Calculated properties

r²SCAN predicts that Pt5LiAg2 [No. 139] (+3% biaxial strain parallel to (001)) has a near-Fermi-level density of states (DOS, window half-width ≈ 0.2 eV) of 0.598 states/eV per atom and an average in-plane normal stress (+ tensile, − compressive) of 6.075 GPa.

r2SCAN+D3(BJ) predicts that C5H9NO3S [No. 1] (pressurized to 4.5 GPa) has a theoretical smallest valence-to-conduction band gap at the same k-point of 4.445 eV.

LDA predicts that TiSiO4 [No. 65] has a theoretical smallest valence-to-conduction band gap at the same k-point of 0.980 eV.

PBEsol gives YTiCu6 [No. 25] a lowest zone-centre optic mode frequency (negative when imaginary) of 107.3 cm^-1.

PET-OMAD-S (machine-learned potential) predicts that OsRuRh8 [No. 10] (-3% biaxial (100) strain at constant perpendicular cell length) has a strain-induced change in total energy of 61.72 meV atom⁻¹ and an average in-plane normal stress (+ tensile, − compressive) of -27.21 GPa.

LDA predicts that Mn3IrCu2Al3 [P-62m] (at 12 GPa) has a theoretical E_g of 0.0 eV.

PBEsol gives Ti2NbN3 [No. 71] (-3% biaxial strain parallel to (010)) an atomic volume of 9 Å^3/atom.

PET-OMAD-S (machine-learned potential) gives Sr3Al2In4 [No. 12] a formation energy per atom of -0.4 eV per atom.

HSE06 gives Ca2AlNbO6 [Fm-3m] an atomic volume of 11 Å^3/atom.

SevenNet-l3i5 (machine-learned potential) gives Pb2NbIrO6 [Fm-3m] a lowest zone-centre optic mode frequency (negative when imaginary) of -81.63 cm^-1.

HSE06 predicts that Rb2KAu3Bi2 [R-3m] (+1.5% shear strain between [0001] and [11-20]) has a mean nearest-neighbour (NN) spacing of 3.136 Å, a minimum first-shell coordination distance d_min of Rb of 3.591 Å and a distance from Rb to its farthest first-shell neighbor of 4.289 Å.

MS-PBEl gives Ta7Ni [No. 139] (pressurized to 4.5 GPa) an atomic volume of 17 Å^3/atom.

PBEsol gives InGaAl4N2As4 [No. 12] an atomic volume of 15 Å^3/atom.

PBEsol+D3(BJ) predicts that MgHg5Te6 [P3m1] (+0.5% uniaxial strain along [11-20]) has an atomic volume of 33 Å^3/atom.

r²SCAN gives ReZrSe4 [No. 65] a density ρ of 6.835 g/cm3, a mean nearest-neighbour (NN) spacing of 2.535 Å, a lattice constant a of 8.785 Å, a lattice parameter b of 8.816 Å, a cell parameter along the c axis of 3.723 Å and a mean distance between the zirconium site and the 6 closest atoms of 2.662 Å.

r²SCAN gives Ba2SrAg3In9 [No. 42] a density ρ of 6.862 g/cm3, a mean nearest-neighbour (NN) spacing of 2.954 Å, a lattice constant a of 6.740 Å, a lattice parameter b of 20.16 Å, a cell parameter along the c axis of 12.25 Å and a mean distance between the silver site and the 5 closest atoms of 2.820 Å.

MACE-MPA-0 (machine-learned potential) predicts that Ta5Mo [No. 164] has a bulk modulus K of 219 GPa.

RS-DDH predicts that Nb12WO33 [No. 5] (-1% biaxial strain parallel to (100)) has a theoretical smallest valence-to-conduction band gap at the same k-point of 3.942 eV.

MACE-MPA-0+D3(BJ) (machine-learned potential) predicts that Zn2OCl2 [No. 70] (uniaxially strained by +1.5% along [001]) has a strain-induced change in total energy of 1.044 meV atom⁻¹ and a σ_uniaxial (tensile > 0) of 1.338 GPa.

PBEsol gives SnGe9 [I-4m2] an atomic volume of 24 Å^3/atom.

MACE-MPA-0 (machine-learned potential) predicts that Li2KAsI6 [R-3] has a shear modulus (VRH average) of 5.23 GPa, a VRH Young's modulus of 13.08 GPa, an elastic constant C11 of 24.71 GPa, an elastic constant C12 of 6.92 GPa, an elastic constant C13 of 3.65 GPa and an elastic constant C33 of 9.70 GPa.

rigid-ion Morse (force field) gives K2NiF4-type Ca2GeO4 [I4/mmm] (+1.5% biaxial strain in the (100) plane) a strain-induced change in total energy of 4.638 meV atom⁻¹ and an average in-plane normal stress (+ tensile, − compressive) of 4.118 GPa.

r²SCAN gives SrSn3Ti4O12 [Amm2] (-1% uniaxial strain along [010]) (remark: doubtful) a harmonic average of the effective mass of holes over crystal directions of 0.887 m_0.

r²SCAN gives Ag2SnS2Te [No. 36] a theoretical E_g of 0.5 eV.

DD-RSH-CAM predicts that NaBaZnSb [F-43m] has a theoretical E_g of 0.9 eV.

r²SCAN gives Mo2WIn3O12 [No. 12] a maximum site-projected spin moment of 0.872 Bohr magnetons.

HSE06 predicts that RbLiAg2Te2 [No. 164] has a theoretical smallest valence-to-conduction band gap at the same k-point of 1.424 eV.

evGW0@r2SCAN predicts that Ba3ZrTi2O9 [No. 38] (-0.5% biaxial strain parallel to (001)) has a theoretical E_g of 3.9 eV.

HSE06 gives Na2BaBe2F8 [No. 166] (using the Na2SrBe2F8 cell parameters) a m_e* of 0.55 m_0.

PET-OMat-S (machine-learned potential) predicts that RuAl2 [No. 63] has an atomic volume of 14 Å^3/atom.

r²SCAN predicts that Ba4Cu2S5O [No. 12] has a m_e* of 0.34 m_0.

r2SCAN+rVV10 gives InSnO3 [No. 162] (-2.4% biaxial strain parallel to (0001)) a theoretical smallest valence-to-conduction band gap at the same k-point of 2.027 eV.